adsorbate-free Ir (111) facet, surface Ir atom (bonded to H and 9 Ir; level with the adsorbate-free surface's top heavy atom; one of 4 alike) beside reacted SiH3(NEt2) (split into C4H10NSi (on Ir) and 3 × H (on Ir)), at a coverage of 0.98/nm²
functional: RPBE ΔSCF on r2SCAN+rVV10 geometries
remark: its lab check passed, but had no case like this; other products may be lower
Fermi-referenced Ir 4f7/2 XPS binding energy calibrated to a single measured peak: 60.37 eV
iridium 4f7/2 core-electron binding energy shift (ΔCEBE) from the same level in the substrate: -0.44 eV